According to HSE, MoNiCu (P-6m2) has a formation energy from the elements of 0.18 eV atom⁻¹.
At the rev-vdW-DF2 level, Nb5Pt (Cmmm, #65) (remark: doubtful: it includes the strain energy of another functional's geometry) shows a formation energy from the elements of -0.23 eV atom⁻¹.
According to optB88-vdW, CuAuCdGeTe4 (I-4) has an average volume per atom of 31.8 A^3/atom.
According to r²SCAN, GaAl2N3 (Immm, #71) (P = 2 GPa) has a d_max from Al to its first coordination shell of 2.049 Å and a volumetric change of -0.734 %.
At the GGA-PBEsol level, In2Al3P2Sb3 (R3m, #160) shows a lowest zone-center optical phonon frequency (negative if imaginary) of 28.83 cm-1.
At the GGA-PBEsol level, Ca5B3O9F (Cm, #8) (+0.75% strain applied along the [010] axis) shows an elastic strain energy of 0.272 meV per atom and a uniaxial stress (tension positive) of 0.938 GPa.
According to GGA-PBEsol, As2SiO5 (Cmc21) has a lowest zone-center optical phonon frequency (negative if imaginary) of 53.46 cm-1, an ε_∞ (isotropic average) of 3.611 and a mean long-wavelength refractive index of 1.900.
According to vdW-DF-cx, K2Pt3Se4 (Fmmm, #69) has a hole effective mass (harmonic mean over directions) of 0.471 m_0.